Within r2SCAN+rVV10, NaSiO(OH)3 [P-31c] is found to have a G of 23 GPa and an E of 60 GPa. LaPt4Au [F-43m] was studied in r2SCAN, where its ΔEf equals -0.78 eV per atom. Sc2GeTe [P4/nmm] was studied in r2SCAN, where its magnetic moment equals 0.00 μB per atom. Within r2SCAN+rVV10, Ag2ZnSiS4 [I-42m] is found to have a volume of 20.5 Å^3/atom. Within HSE06, Nd(HF)(BF4)2F [P21/m] (remark: 4f levels left out) is found to have a calculated energy gap of 10.08 eV. Within r2SCAN, Co2GaB2 [Immm] is found to have a mean specific surface energy of the Wulff polyhedron of 1.58 J/m2 and an elongation of the equilibrium morphology of 1.06. CdSnBi2(116) [I-42d] was studied in r2SCAN+rVV10, where its surface formation energy equals 0.45 J/m2. TaWBC [Cmcm] was studied in PBEsol, where its ΔEf equals -0.60 eV per atom.